ScHfRuRh (F-43m)
functional: r2SCAN meta-GGA
states at the Fermi level: 0.26 per eV per atom

Hf4NiPt (I422)
functional: r2SCAN meta-GGA
states at the Fermi level: 0.75 per eV per atom

AsMnSe (Pmn21)
functional: r2SCAN meta-GGA
states at the Fermi level: 0.32 per eV per atom

Sr2Zn4Ge3Bi (P-4m2)
functional: r2SCAN meta-GGA
states at the Fermi level: 0.18 per eV per atom

CoCrMg14O16 (P4/mmm)
functional: r2SCAN+U
states at the Fermi level: 0.045 per eV per atom

La2Pd4Ge3Bi (P-4m2)
functional: r2SCAN meta-GGA
states at the Fermi level: 0.57 per eV per atom

Hf4RuRh3 (I4/mmm)
functional: r2SCAN meta-GGA
states at the Fermi level: 0.70 per eV per atom

Ta7Mo5 (Cmmm)
functional: r2SCAN meta-GGA
states at the Fermi level: 0.77 per eV per atom

As3SiZn2 (Imm2)
functional: r2SCAN meta-GGA
states at the Fermi level: 0.19 per eV per atom

Ag2BaSi2 (P4/nmm)
functional: r2SCAN meta-GGA
states at the Fermi level: 0.43 per eV per atom

La7Rh4Ir (Cm)
functional: r2SCAN meta-GGA
states at the Fermi level: 0.60 per eV per atom

Al8Ir4Ti3 (Fm-3m)
functional: r2SCAN meta-GGA
states at the Fermi level: 0.33 per eV per atom

LaNi2GeP (I4mm)
functional: r2SCAN meta-GGA
states at the Fermi level: 0.48 per eV per atom

HfCoGa2 (I4mm)
functional: r2SCAN meta-GGA
states at the Fermi level: 0.41 per eV per atom

Yb2Ga (Pnma)
functional: r2SCAN meta-GGA
states at the Fermi level: 1.62 per eV per atom

Ca4Ga3Ge (Pmm2)
functional: r2SCAN meta-GGA
states at the Fermi level: 0.50 per eV per atom

Au8In3Sn (Cm)
functional: r2SCAN meta-GGA
states at the Fermi level: 0.34 per eV per atom

FrPaTe5Zr (Pmma)
functional: r2SCAN+rVV10
states at the Fermi level: 0.19 per eV per atom

ordered Mg0.2Zn0.8Cu3 (P4/mmm)
functional: r2SCAN meta-GGA
states at the Fermi level: 0.27 per eV per atom

HfZr2Mn8Al (P3m1)
functional: r2SCAN meta-GGA
states at the Fermi level: 0.65 per eV per atom

Ca2PtZn (P4/mmm)
functional: r2SCAN meta-GGA
states at the Fermi level: 0.50 per eV per atom

As4LaRh6 (P-6m2)
functional: r2SCAN meta-GGA
states at the Fermi level: 0.51 per eV per atom

Y2C electride (R-3m)
functional: r2SCAN+rVV10
states at the Fermi level: 0.41 per eV per atom

Pt4ScSi3Sr2 (P-4m2)
functional: r2SCAN meta-GGA
states at the Fermi level: 0.40 per eV per atom

GeIr2La4 (I-42d)
functional: r2SCAN meta-GGA
states at the Fermi level: 0.80 per eV per atom

As2La2OSc2 (I4/mmm)
functional: r2SCAN meta-GGA
states at the Fermi level: 0.69 per eV per atom

Ir2La2P3Pt2 (I-4m2)
functional: r2SCAN meta-GGA
states at the Fermi level: 0.43 per eV per atom

Sb4Te3 (R-3m)
functional: r2SCAN+rVV10
states at the Fermi level: 0.040 per eV per atom

HfCu2Au (Pmmn)
functional: r2SCAN meta-GGA
states at the Fermi level: 0.47 per eV per atom

LaRe2Si2 (Imma)
functional: r2SCAN meta-GGA
states at the Fermi level: 0.31 per eV per atom

Ag2PdPt3 (P-3m1)
functional: r2SCAN meta-GGA
states at the Fermi level: 0.66 per eV per atom

MgS12Ti6 (C2/m)
functional: r2SCAN meta-GGA
states at the Fermi level: 0.48 per eV per atom